Calculated properties

Q: What does MACE-MPA-0 (machine-learned potential) give for a two-dimensional structure of carbon?
A: The lowest Γ-point phonon frequency excluding acoustic modes (imaginary reported as negative) is 710.0 cm⁻¹.

Q: What does DFT (PBE) give for Al2PAs in Cm (ε_biax = +0.8% in the (001) plane)?
A: The distance from phosphorus to the furthest atom in its first coordination sphere is 2.415 Å and the strain along the (001) plane normal is -0.400 %.

Task: estimate the PET-OMat-S (machine-learned potential) result for the hafnium vanadium silicide Hf3VSi8 in C222.
Answer: lowest Γ-point phonon frequency excluding acoustic modes (imaginary reported as negative) 118.8 cm⁻¹

Q: What does DFT (r2SCAN) give for SiSn in Cm?
A: The electronic density of states near the Fermi level (within about 0.2 eV) is 0.030 states/eV per atom.

Task: estimate the DFT (r2SCAN) result for BeSnCTe in I212121 (external pressure of 1.5 GPa).
Answer: cell volume per atom 19 Å^3/atom

Task: estimate the optB88-vdW result for a sheet of SnPtSe4.
Answer: electron affinity χ 4.9 eV

Q: What does mBJ give for low clinoenstatite magnesium metasilicate (ε_biax = -1.6% in the (010) plane)?
A: The theoretical energy gap is 7.2 eV.
In the lab, unstrained MgSiO3 (enstatite, Pbca) shows a band gap of 8.8 eV (300 K, normal-incidence specular reflectance).

Q: What does WC give for Cs3FeF6 in Fm-3m?
A: The magnetic moment is 0.5 Bohr magnetons per atom.

Q: What does DFT (r2SCAN) give for tungsten disilicide in Fm-3m?
A: The formation energy is 0.6 eV per atom.
Measurements on WSi2 (I4/mmm) find a formation enthalpy of -22.2 kcal/mol (298 K, listed as formation energy).

Task: estimate the DFT (PBEsol) result for the chromium tungsten tantalum carbide Cr2WTa3C6 in P3.
Answer: theoretical energy gap 0.0 eV

Task: estimate the PET-OMat-S (machine-learned potential) result for CrNbO4 in I-4m2 (+3% biaxial strain in the (001) plane, other dimensions held).
Answer: strain-induced change in total energy 28.57 meV atom⁻¹ and average in-plane stress (tensile positive) 11.23 GPa

Task: estimate the DFT (PBE) result for SnWSe4 in P2/m (at 1 GPa).
Answer: electronic density of states near the Fermi level (within about 0.2 eV) 0.389 states/eV per atom